First-principles data

According to GGA-PBEsol, BaSbH in P1 has a bulk modulus of 31 GPa. According to r²SCAN, 3R delafossite YCuO2 (+3% biaxial strain in the (0001) plane, other dimensions held) has an energy relative to the unstrained cell of 20.25 meV/atom and a mean in-plane stress, positive in tension of 6.901 GPa. At the HSE level, TmMn2Ge2 in #139 (-1.5% biaxial strain in the (110) plane) shows a net magnetic moment of 1.8 μB/atom. According to HSEsol, AlB2-type chromium diboride (-1% biaxial strain in the (0001) plane) has a net magnetic moment of 0.7 μB/atom. According to GGA-PBEsol, TaTi5Pt2 in #115 (remark: without LO-TO splitting) has a highest zone-center phonon frequency of 326 cm-1. According to HSE, Zn2Bi2O7 in #12 (on the lattice of Zn2V2O7) has a calculated band gap of 1.4 eV. According to TASK, Ag4SiGeS6 in #1 has a mean electron effective mass of 0.31 m_e. At the GGA-PBEsol level, Ta3TiC2Si2 in P3m1 (remark: without LO-TO splitting) shows a highest zone-center phonon frequency of 668 cm-1. At the r2SCAN+D3(BJ)-ATM level, ScAuIn5 in #123 (-3% uniaxial strain along [001], other dimensions held) shows a density of states within about 0.2 eV of the Fermi level of 0.404 states/eV per atom, an energy relative to the unstrained cell of 7.441 meV/atom and a uniaxial stress, positive in tension of -3.728 GPa. At the HSE level, BaCaMg2Bi4 in #74 shows a calculated band gap of 0.0 eV. According to r2SCAN+rVV10, C8H7SbO2 in #4 (remark: doubtful: it includes the strain energy of another functional's geometry) has a formation energy of -0.1 eV/atom. According to r²SCAN, RuSn2 in #140 has a calculated band gap of 0.0 eV. At the PET-OMat-S (machine-learned potential) level, ordered TiGa0.75Al0.25 in #25 shows a formation energy of -0.4 eV/atom. According to r²SCAN, In5CuSe6S2 in #160 has a volume of 25 Å³/atom. According to r²SCAN, TiSnPt2S8 in #12 (+1.6% uniaxial strain along [001], other dimensions held) (remark: doubtful) has a hole mass (harmonic mean over directions) of 0.856 m_e. At the DFT-LDA level, CoNiMn2 in #187 (on the lattice of CoNiPt2) shows a net magnetic moment of 2.3 μB/atom.